Computed values

Crystal	Symmetry	System	experiment	Theory	Remark	Surface formation energy [J/m^2]
monoclinic YSc3In2N6(1 0 0) slab	C2/m	9.8 Å thick film	-	DFT (LDA)	doubtful: it includes the strain energy of another functional's geometry	2.4
hcp aluminum(10-10) slab	P63/mmc	12.3 Å thick film	Al (phase not stated): mean surface energy 1.08 J/m² (at melting point)	DFT (PBE)	doubtful: it includes the strain energy of another functional's geometry	0.8
2H-indium arsenide(11-20) slab	-	8.6 Å thick film	InAs (F-43m): surface energy 0.43 J/m² (single crystal, (110) face, indentation)	DFT (PBEsol)	-	0.5
PbSb2O6-type strontium metaantimonate(11-20) slab	P-31m	5.4 Å thick film	-	DFT (PBE)	-	0.9
cubic NiCuSi(1 1 0) slab	F-43m	9.5 Å thick film	-	revPBE	-	1.4
rock-salt sodium chloride(1 1 0) slab	-	14.1 Å thick film	NaCl (Fm-3m): surface energy 0.3 J/m² (single crystal)	PET-OMat-S (machine-learned potential)	-	0.3
cubic dicalcium silicide(1 1 1) slab	Fm-3m	8.3 Å thick film	-	DFT (PBE)	doubtful: it includes the strain energy of another functional's geometry	0.5
trigonal AlB2N3(11-20) slab	P3m1	4.1 Å thick film	-	DFT (PBEsol)	-	1.9
hexagonal NbW2CN2(11-20) slab	P-6m2	4.3 Å thick film	-	PET-MAD-S 1.6 (machine-learned potential)	-	3.2
orthorhombic In2SeS(1 0 0) slab	Pmn21	6.1 Å thick film	-	DFT (PBE)	-	0.5
rhombohedral CoPd(11-20) slab	R-3m	9.2 Å thick film	-	PET-OMat-S (machine-learned potential)	-	1.7
monoclinic Ba2ZnO3(0 0 1) slab	C2/c	12.4 Å thick film	-	revTPSS	doubtful: it includes the strain energy of another functional's geometry	0.7